Computed values

| Formula | Space group | System | Functional | Remark | Result |
|---|---|---|---|---|---|
| RbHg₂ScTe₄ | I222 | - | rSCAN | - | harmonic mean of the directional hole effective masses 1.660 m_0 |
| Zr₈In₄GaSn₃ | I4/mmm | - | PET-OMat-S (machine-learned potential) | without LO-TO splitting | highest optical phonon frequency at Γ 208 1/cm |
| Zn2HfGeO6 | R3 | - | SevenNet-0 (machine-learned potential) | - | cell volume per atom 11 Å^3/atom |
| Ti₄Te₅S | C2/m | - | r2SCAN | - | computed Eg 0.0 eV |
| Rb₃K₂LiAs₂ | R-3m | on the lattice of Rb3K2LiSb2 | PET-OMat-S+D3(BJ) (machine-learned potential) | - | bulk modulus K 8 GPa |
| Cs₂GeCl₃Br | I4mm | - | GW (G₀W₀@HSE06) | - | computed Eg 3.1 eV |
| BaCoSe₂O₈ | R-3 | spins 120° spiral | HSE06 | - | total magnetic moment per atom 0.0 μB/atom |
| Ba₁₀N₄SeS₃ | P1 | - | r2SCAN | - | cell volume per atom 31 Å^3/atom |
| C₂H₁₈CdN₂O₁₂S₂ | P-1 | at 1.5 GPa | LDA | - | computed minimum direct band gap 4.827 eV |
| Ag2HgGeSOTe2 | P1 | +0.5% biaxial strain in the (001) plane | PBEsol | - | cell length a 5.220 Å; unit-cell edge length b 5.979 Å; lattice parameter c 6.882 Å; density 7.096 g/cm^3; ⟨dNN⟩ 2.292 Å; distance from silver to the closest atom in its first coordination shell 2.423 Å |
| Pb5Si4C3 | Pm | at 1 GPa | r2SCAN | - | electronic density of states near the Fermi level (within about 0.4 eV) 0.241 states/eV per atom |
| Tl₃SbF₆ | R3 | - | r2SCAN | - | formation energy from the elements -2.2 eV per atom |
| SrAg₂Te₂ | P-3m1 | - | HISS | - | electron effective mass 0.15 m_0 |
| InCrBF6 | P1 | spins up-up-down | PBEsol | - | total magnetic moment per atom 0.1 μB/atom |
| LaNiO₂ | P4/mmm | at 5 GPa | PBEsol | doubtful | cell volume per atom 12 Å^3/atom |
| KZnCoH₆ | P312 | - | r2SCAN | - | bulk modulus K 41 GPa |